Simulation summary

Formula & Case & Functional & Remark & Quadrupole coupling C_Q of ⁷¹Ga [MHz] & Field-gradient asymmetry η \\
\hline
amorphous InGaZnO4 of low density (5.53 g/cm³) & Ga atom (bonded to 4 O; 3.61 Å from the defect) at interstitial H (charge -1; as a hydroxyl; nearest metals Zn at 2.4 Å, Zn at 2.5 Å, Zn at 2.6 Å, In at 3.3 Å and Ga at 3.4 Å) & r2SCAN & such values missed their lab check; a learned potential made the glass; it may ionize in a larger cell; metals trap two of the electrons, and in HSE06 such forms are almost never as stable as charge +1; includes a lasting rearrangement of the glass & -9.5 & 0.63 \\